{"compound": "La2AlGaO6", "space_group": "C2/m", "method": "GGA-PBEsol", "theoretical density [g/cm^3]": 6.953, "mean NN distance [Å]": 2.009, "lattice parameter a [Å]": 9.371, "b-axis lattice constant [Å]": 5.404, "cell parameter along the c axis [Å]": 5.450, "lattice parameter β (conventional cell) [°]": 125.5}